## monoclinic MgCd3Se4 in C2/m, No. 12
DFT-PBEsol results
formation energy per atom: -0.7 eV atom⁻¹

## rhombohedral LaCuO3, -3% [0001] uniaxial strain
WC results
calculated band gap: 0.0 eV

## In5AlAs2P4 in P1, +1% biaxial strain in the (010) plane
DFT (r2SCAN) results
hole effective mass (harmonic mean over directions): 0.202 m_e
energy relative to the unstrained structure: 1.795 meV per atom
mean in-plane stress (negative in compression): 1.131 GPa

## orthorhombic NbW5Mo in Fmm2, No. 42, biaxial ε_∥ = +0.75%, (001) plane
hybrid DFT (HSE06) results
DOS within ~0.2 eV of E_F: 0.326 states/eV per atom
energy relative to the unstrained structure: 2.760 meV per atom
mean in-plane stress (negative in compression): 3.806 GPa

## monoclinic MgPb2SnTe4 in P2/m, No. 10
MACE-MPA-0 (machine-learned potential) results
remark: without LO-TO splitting
highest Γ-point phonon frequency: 159 cm-1

## trigonal MgLaNi2P2 in P-3m1, No. 164
DFT-PBEsol results
lowest optical-branch frequency at the BZ center (negative for an imaginary mode): 118.0 cm-1

## tetragonal Ba2Ni3PdP8 in P-4m2, No. 115
SevenNet-l3i5 (machine-learned potential) results
lowest optical-branch frequency at the BZ center (negative for an imaginary mode): 32.02 cm-1

## chalcopyrite CdSiAs2 in I-42d, +1% uniaxial strain along [001]
hybrid DFT (HSE06) results
lattice parameter a: 5.893 Å
length of lattice vector c: 11.06 Å
crystallographic density D_x: 5.022 g/cc
mean nearest-neighbour distance: 2.437 Å
shortest As–neighbor distance in the first coordination shell: 2.366 Å
distance from arsenic to the furthest atom in its first coordination sphere: 2.650 Å
measured: unstrained CdSiAs2 (chalcopyrite, I-42d): a = 5.884, c = 10.882 Å (298 K), density = 5.12 g/cm³ (X-ray density, X-ray diffraction)

## tetragonal HfNiGe in P4/nmm, No. 129
optB88-vdW results
formation energy per atom: -0.7 eV atom⁻¹

## monoclinic Ti4Si2SnPb in P2/m, No. 10
DFT (r2SCAN) results
crystallographic density D_x: 6.244 g/cc
mean nearest-neighbour distance: 2.592 Å
lattice parameter a: 6.076 Å
lattice constant b: 3.511 Å
length of lattice vector c: 7.432 Å
angle between the a and c axes of the conventional cell: 105.9 degrees

## Ta2Cd in I4/mmm
DFT (r2SCAN) results
DOS within ~0.2 eV of E_F: 1.016 states/eV per atom
mean magnitude of the group velocity on the Fermi surface: 3.450 10⁵ m/s
C11: 181.6 GPa
C12: 189.7 GPa
C13: 108.2 GPa
C33: 179.9 GPa

## rhombohedral Zr3S5Se in R3, No. 146
evGW0@r²SCAN results
calculated direct gap E_g,dir: 2.336 eV

## rhombohedral GeI3 in R-3, No. 148
HSE06+D3 results
calculated band gap: 2.9 eV

## monoclinic SiF4 in C2/c, No. 15
HSE06+D3 results
remark: doubtful: two programs disagree under rVV10
lattice parameter a: 9.001 Å
lattice constant b: 4.424 Å
length of lattice vector c: 8.483 Å

## tetragonal Ba7Sc3N2 in I4/mmm, No. 139
DFT-PBEsol results
formation energy per atom: 0.2 eV atom⁻¹

## tetragonal CrMoO6 in P4/mmm, No. 123, at a pressure of 7.5 GPa
DFT (r2SCAN) results
change in cell volume: -3.132 %

## orthorhombic Ti3Rh in Cmcm, No. 63
PET-OMat-S (machine-learned potential) results
lowest optical-branch frequency at the BZ center (negative for an imaginary mode): 55.32 cm-1

## monoclinic Be4Mg2SeTe5 in Cm, No. 8, at a pressure of 1 GPa
hybrid DFT (HSE06) results
calculated band gap: 2.9 eV

## tetragonal PdCdIn4 in P4/mmm, No. 123
DFT (r2SCAN) results
calculated band gap: 0.0 eV

## rhombohedral AgLaO2 in R-3m, No. 166
BLYP results
formation energy per atom: -2.4 eV atom⁻¹

## rhombohedral CdAl2SiO6 in R3, No. 146
MACE-MPA-0 (machine-learned potential) results
mean atomic volume: 10 Å3/atom

## tetragonal MgCdSc3Ag in I4/mmm, No. 139, biaxial ε_∥ = +1%, (110) plane
DFT (r2SCAN) results
mean atomic volume: 22 Å3/atom

## tetragonal Co2FeB2 in P4/mbm, No. 127
SevenNet-0 (machine-learned potential) results
bulk elastic modulus: 268 GPa

## tetragonal LaNi2Sb2 in I4/mmm, No. 139
BEEF-vdW results
DOS within ~0.2 eV of E_F: 0.438 states/eV per atom